DFT results

With vdW-DF2, we obtain for B19 MoIr (Pmma) (+2% biaxial strain in the (001) plane) (remark: doubtful: differences from other cells or methods may come from unequal k-meshes, smearings or other settings; without LO-TO splitting) a highest zone-center phonon of 192 cm-1.

With PET-OMat-S+D3(BJ) (machine-learned potential), we obtain for monoclinic TeSe2 (#5) (remark: doubtful: it relaxed to a cell whose proportions differ from the given one's by over 8%; without LO-TO splitting) a highest zone-center phonon of 183 cm-1.

With MACE-MPA-0 (machine-learned potential), we obtain for ε-Au3In ((001)-plane biaxial strain: +1.5%) (remark: without LO-TO splitting) a highest zone-center phonon of 126 cm-1.

Calculations on tetragonal AuCu2PSe4 (#121) (cell parameters taken from AgCu2PSe4) with r2SCAN meta-GGA (remark: without LO-TO splitting) yield a highest zone-center phonon of 348 cm-1.

Calculations on rhombohedral ordered Cd0.75Hg0.25S0.5Se0.5 (#160) (under biaxial strain of +3% in the (10-10) plane, other dimensions fixed) with r2SCAN meta-GGA (remark: without LO-TO splitting) yield a highest zone-center phonon of 261 cm-1.

Calculations on orthorhombic Cu6SnWSe4S4 (#44) ((010)-plane biaxial strain: +2.4%) with PET-OMat-S (machine-learned potential) (remark: without LO-TO splitting) yield a highest zone-center phonon of 405 cm-1.

Calculations on 2H-gold with DFT (PBEsol) (remark: without LO-TO splitting) yield a highest zone-center phonon of 150 cm-1.

Calculations on TiAg2 (P6/mmm) with DFT (PBEsol) (remark: without LO-TO splitting) yield a highest zone-center phonon of 198 cm-1.

With r2SCAN+D3(BJ), we obtain for monoclinic ZnN6 (#14) (uniaxial [010] strain of -0.75%) (remark: without LO-TO splitting) a highest zone-center phonon of 2284 cm-1.

With r2SCAN meta-GGA, we obtain for rhombohedral Ba2LaTaO6 (#148) ((10-10)-plane biaxial strain: -1.2%) (remark: without LO-TO splitting) a highest zone-center phonon of 790 cm-1.

Calculations on trigonal ordered Ga0.5Al1.5AsBi (#156) with DFT (PBEsol) (remark: without LO-TO splitting) yield a highest zone-center phonon of 342 cm-1.

With DFT (PBEsol), we obtain for monoclinic BaSrZrS4 (#11) (remark: without LO-TO splitting) a highest zone-center phonon of 413 cm-1.

Calculations on monoclinic ordered LaP0.25As0.25Sb0.5 (#10) (ε = +1% along [001], all other strain components zero) with DFT (PBEsol) (remark: without LO-TO splitting) yield a highest zone-center phonon of 205 cm-1.

Calculations on 1T-tantalum diselenide (ε = +2% along [1-100], all other strain components zero) with rev-vdW-DF2 (remark: without LO-TO splitting) yield a highest zone-center phonon of 255 cm-1.

Calculations on TaRh2Zn (P4/mmm) with HSE06 hybrid DFT (remark: without LO-TO splitting) yield a highest zone-center phonon of 202 cm-1.

With DFT (PBEsol), we obtain for tetragonal VFe2Cu (#119) (remark: doubtful; without LO-TO splitting) a highest zone-center phonon of 292 cm-1.

Calculations on tetragonal LiLa2AuO2Se2 (#115) ((001)-plane biaxial strain: +2.4%) with r2SCAN+D3(BJ)-ATM (remark: without LO-TO splitting) yield a highest zone-center phonon of 425 cm-1.

With DFT (PBEsol), we obtain for Cu4Hg2SiGeS8 (Pm) (+1% uniaxial strain along [100], other dimensions held) (remark: without LO-TO splitting) a highest zone-center phonon of 488 cm-1.

Experimentally, unstrained VO2 (low-temperature phase, P21/c) has a highest zone-centre phonon of 710 cm⁻¹ (infrared-active, E perpendicular to a_m, infrared spectroscopy). Calculations on paramontroseite vanadium dioxide ((010)-plane biaxial strain: -2.4%) with DFT (PBEsol) (remark: without LO-TO splitting) yield a highest zone-center phonon of 670 cm-1.

With PET-MAD-S 1.6+D3(BJ) (machine-learned potential), we obtain for rhombohedral Ga3AlBP5 (#160) (remark: without LO-TO splitting) a highest zone-center phonon of 710 cm-1.

Calculations on Ca2ZnAsSb (Cmc21) with r2SCAN meta-GGA (remark: without LO-TO splitting) yield a highest zone-center phonon of 237 cm-1.

With DFT (PBEsol), we obtain for orthorhombic MoZr2N (#71) (remark: without LO-TO splitting) a highest zone-center phonon of 723 cm-1.

With PET-OMat-S (machine-learned potential), we obtain for SnGe2Si5 (Pmm2) (-2.4% biaxial strain in the (100) plane) (remark: without LO-TO splitting) a highest zone-center phonon of 480 cm-1.

With DFT (PBEsol), we obtain for Al5P4As (I-4m2) (-2.4% uniaxial strain along [100]) (remark: without LO-TO splitting) a highest zone-center phonon of 476 cm-1.